Simulation summary

Formula  Symmetry  Functional  Theoretical energy band gap [eV]
lutetium tantalum oxide (Lu3TaO7)  C2221  HSE  5.05
calcite (CaCO3)  -  HSE  7.16
zinc uranium oxide (ZnUO4)  P2/c  DD-r2SCANH with spin-orbit coupling  3.25
ordered Ba0.5Ca0.5H2  P4/nmm  HSEsol  2.37
Al2Cr4O9  P321  HSE  4.71
PtIr6Sb6Te4S6  P1  HSE  0.96
GaOF  Pnma  HSE  4.72
tin vanadium bromide (SnV2Br6)  P-31c  HSE  3.15
FeTi6GeO16  Pmmn  r2SCAN+U  0.36
hexagonal LiCdBO3  -  HSE  3.89
MgWSiN4  R3  r²SCAN  3.13
magnesium zinc beryllium telluride (Mg3ZnBe4Te8)  P1  HSE  2.95
mercury molybdenum telluride (HgMoTe2)  P63/mmc  DD-r2SCANH with spin-orbit coupling  0.99
intermetallic La2Au2Al  Immm  r²SCAN  0.00
SnGeTeS  R3m  HSE  0.66
RhAsSe  Pca21  HSE  1.24